Computed values

Formula; Space group; System; Theory; Theoretical direct gap E_g,dir [eV]
CuAu-ordered GaAlAs2; P-4m2; -1% biaxial strain in the (001) plane; PBE; 0.900
InTlMg2H6; #123; +1.2% equibiaxial strain in (100); HSE06@PBE; 2.501